SevenNet-l3i5 (machine-learned potential) gives BaCaHf₂O₆ in Pm (remark: without LO-TO splitting) a highest Γ-point phonon frequency of 785 cm^-1.
AM05 predicts that Ag₃Sb in P6̄m2 ((0001)-plane biaxial strain: -2%) has a strain energy per atom of 7.631 meV atom⁻¹ and an average in-plane stress (tensile positive) of -3.395 GPa.
DFT (PBE) predicts that CoFe in Pm3̄m has a net spin moment of 2.27 μ_B/atom. When CoFe (Pm-3m) is measured, the saturation moment per atom is 2.42 μB (ordered alloy).
DFT (PBEsol) predicts that InAl2As3 in Cm has an atomic volume of 24.5 Å3/atom.
PET-MAD-S 1.6 (machine-learned potential) gives Al3B3N5Sb in Cm a lowest optical-branch frequency at the BZ center (negative for an imaginary mode) of -102.6 cm^-1.
DFT (PBEsol) gives AlTaS4 in Cmmm (+2% uniaxial strain along [100]) an atomic volume of 19.7 Å3/atom.
PET-OMat-S (machine-learned potential) predicts that C₃Si in P3m1 has a heat of formation of 0.44 eV atom⁻¹.
DFT (PBEsol) gives Ni2CoPtAl4 in P4/mmm a DOS near EF (about ±0.2 eV) of 0.481 states/eV per atom.
r2SCAN meta-GGA predicts that BaLaVO4 in I4mm has a net spin moment of 0.00 μ_B/atom.
DFT (PBEsol) gives NbRu in P4/mmm (+1.2% [110] uniaxial strain) a mean ε_trans of -0.462 %.
r2SCAN meta-GGA gives zinc-blende AlP in F-43m (-0.8% uniaxial strain along [110]) a calculated E_gap of 1.86 eV. Experimentally, unstrained AlP (F-43m) has a band gap of 2.45 eV (300 K).
DFT (PBEsol) predicts that YIn₂N₃ in P3̄m1 has a conduction-band effective mass of 0.12 m₀.
WC gives Ca₃Hf₃Pb₂C₂ in P4̄m2 a calculated E_gap of 0.00 eV.
WC gives anti-Ruddlesden-Popper Ca₄P₂O ((110)-plane biaxial strain: +2.25%) a calculated E_gap of 1.22 eV.
GW (G0W0 from PBE) predicts that ZnSe (+2% strain along [111], no Poisson relaxation) has a calculated Eg^dir of 2.215 eV. Measurements on unstrained ZnSe (F-43m) find a band gap of 2.8 eV (bulk).
PBE+U gives NdPb₂VO₆ in C2/c a lattice parameter a of 10.19 Å, a lattice constant b of 5.690 Å, a lattice constant c of 10.55 Å and a β angle of the conventional unit cell of 107.6 °.
DFT-LDA predicts that Y2PdO4 in I4/mmm has a DOS near EF (about ±0.2 eV) of 0.285 states/eV per atom.
DFT-LDA predicts that VW₂N₃ in R32 ((0001)-plane biaxial strain: -2.4%) has a DOS near EF (about ±0.4 eV) of 0.452 states/eV per atom, a strain energy per atom of 29.36 meV atom⁻¹ and an average in-plane stress (tensile positive) of -21.54 GPa.
r2SCAN meta-GGA gives ordered Ge₀.₅Si₀.₅O₂ in Cmmm ((001)-plane biaxial strain: +3%) a lowest optical-branch frequency at the BZ center (negative for an imaginary mode) of 203.8 cm^-1 and an average high-frequency dielectric constant of 3.658.
CHGNet 0.3.0 (machine-learned potential) predicts that ordered Al₀.₇₅Ga₀.₂₅N in P3m1 (pressurized to 3 GPa) has an atomic volume of 10.7 Å3/atom.
AM05 gives NiTiSb in F-43m (remark: without LO-TO splitting) a highest Γ-point phonon frequency of 228 cm^-1.
DFT (PBE) gives ordered Mg₀.₅Zn₀.₅Se in P4/mmm ([110], [001] shear strain component = +2.25%) a mean nearest-neighbor separation of 2.721 Å, a shortest Zn nearest-neighbour distance of 2.721 Å and a largest Zn–ligand distance in the first coordination shell of 2.723 Å.
Stillinger-Weber (force field) gives a two-dimensional crystal of MoSTe (under an in-plane biaxial strain of +2%) a strain energy per atom of 7.644 meV atom⁻¹ and an avg. in-plane σ2D (tension > 0) of 1.782 N/m.
r2SCAN meta-GGA predicts that ordered Sn₀.₁₂₅Si₀.₈₇₅ in P4̄m2 has a K0 of 88 GPa.
DFT (PBE) predicts that Au₄PbSnP₄ in Amm2 (pressurized to 2 GPa) has an atomic volume of 20.9 Å3/atom.
MACE-MPA-0 (machine-learned potential) gives Sr2ZrTiO6 in P4mm a ΔE relative to P4/mmm of -5.77 meV atom⁻¹.
DFT (PBEsol) predicts that CoAl in P6₃/mmc (ferromagnetic (0001) planes stacked antiferromagnetically) has a DOS near EF (about ±0.4 eV) of 0.860 states/eV per atom, a largest on-site spin moment of 0.648 μ_B and a total energy with respect to the ferromagnetically initialised solution of -5.72 meV per Co atom.
GW (G0W0 from PBE) predicts that YAl₅N₆ in P3̄m1 (pressurized to 4 GPa) has a calculated E_gap of 1.11 eV.
LAK gives KTl₂Bi in Fm3̄m an atomic volume of 36.7 Å3/atom.
r2SCAN meta-GGA gives ordered NbS₁.₅Se₀.₅ in P3m1 a DOS near EF (about ±0.2 eV) of 0.853 states/eV per atom.
DFT-LDA gives YHF in F4̄3m (pressurized to 8 GPa) a DOS near EF (about ±0.2 eV) of 0.360 states/eV per atom and a Fermi-surface average of vF of 4.870 10⁵ m/s.
DFT (PBE) gives Ru2Pd2Si3Ge in Pm a calculated E_gap of 0.00 eV.